Computed values

When the reaction Hf(CH3)2Cp2* → Hf(CH2)(CH3)Cp2* + H* on Hf/N-terminated HfN(100) is calculated with harmonic transition-state theory on r²SCAN+rVV10//rev-vdW-DF2 (remark: the same calculation in rev-vdW-DF2 missed its lab check on barriers; an adsorbed state has a lower form, perhaps behind a barrier; the barrier may be too low, as DFT didn't follow the whole path), the log10(kf/s⁻¹) at 200 °C is 1.9, the log10(kf/s⁻¹) at 300 °C is 3.6 and the log10(kf/s⁻¹) at 400 °C is 4.9.

We ran GGA-PBEsol on the band of the bend of OH bonded to Si (mixed with the Si-O stretch of OH bonded to Si; the lower in wavenumber of 2 such; one mode per cell) at the reacting site before the step O-SiHCl2* + H2O → O-SiHCl(OH)* + HCl (earlier: SiHCl3 binds at O-H and loses Cl as HCl) on amorphous SiO2 with 4.1 OH per nm² (1.5 nm² cell) (remark: not checked against measurements; one small patch, and a learned potential made the glass; rough, from few k-points) and found that its integrated IR absorption intensity per cell, summed over both in-plane polarisations is 32 km/mol.

We ran ωB97X-D3(BJ) on the exit-channel complex of the gas-phase WF6 + GeH4 → WHF5 + GeH3F ligand exchange (singlet) and found that its W–F distance (bond broken in the reaction) is 2.28 Å, its MBO(W–F) for the bond broken during the reaction is 0.27, its Ge–H distance (bond broken in the reaction) is 3.97 Å, its MBO(Ge–H) for the bond broken during the reaction is 0.00, its W-H bond distance (bond that forms during the reaction) is 1.68 Å and its Mayer bond order (MBO) of the W–H bond created during the reaction is 0.94.

When CH2OH adsorbed on Rh(211) precovered with 1.7 hfac per nm² (1.78 nm² cell, hfac: hexafluoroacetylacetonate) is calculated with r²SCAN+rVV10//rev-vdW-DF2 (remark: the same calculation in rev-vdW-DF2 missed its lab check on clean surfaces; the layer has a lower arrangement that the search missed; the search may have missed a lower arrangement of the layer; the slab's lower magnetic state isn't used), the formation energy taking CH4(g), H2O(g) and H2(g) as reference states is 0.41 eV.

When an In atom (bonded to 5 O at 2.08 to 2.28 Å) in a-InZnO (In:Zn = 1:5) (defect-free, quenched sample 5) is calculated with LAK on r²SCAN geometries (remark: such values missed their lab check, which had only other elements; a learned potential made the glass), the C_Q(¹¹⁵In) is 331 MHz.

When a C atom (in a molecule with no bond to the surface; bonded to 3 H and Si; one of 2 alike) of intact adsorbed SiMe2(NMe2)2 on amorphous Si3N4 surface with 4.3 NH2 and 4.3 NH groups per nm² (coverage 0.86 per nm²) is calculated with r²SCAN on r²SCAN+rVV10 geometries (remark: one small patch, and a learned potential made the glass; the surface is metastable, as it has a lower form), the ground-state q_Bader(C) is -0.76 e, the Bader charge on C in the core-hole state, including the charge of the hole is -1.39 e and the Bader electrons gained by the adsorbate upon core-hole creation (overestimates the charge transfer) is 0.06.

When an O atom (bonded to C and Si; one of 3 alike) of intact adsorbed Si(OEt)4 on amorphous Al2O3 bearing 7.2 OH groups per square nanometer (coverage 0.45 per nm²) is calculated with r²SCAN on r²SCAN+rVV10 geometries (remark: one small patch, and a learned potential made the glass; the surface is metastable, as it has a lower form), the ground-state q_Bader(O) is -1.41 e, the Bader charge on O in the core-hole state, including the charge of the hole is -0.80 e, the Bader electrons gained by the adsorbate upon core-hole creation (overestimates the charge transfer) is 0.08 and the difference between the highest and lowest initial-state O 1s shifts of like atoms is 0.29 eV.

We ran rev-vdW-DF2 on subsurface interstitial O under the Si-terminated IrSi(011) surface (axes b < a < c, the most weakly bound atom of an adsorbed layer of 10.2 O atoms/nm² (8 per cell), with the others left on the surface, most stable site 2.15 to 4.3 Å deep) (remark: the layer reconstructs the surface, and other reconstructions may be lower) and found that its Δr_max of the host atoms (due to all O in the cell) is 3.18 Å and its elastic energy stored in the cell's host lattice by all its oxygen atoms is 11.45 eV.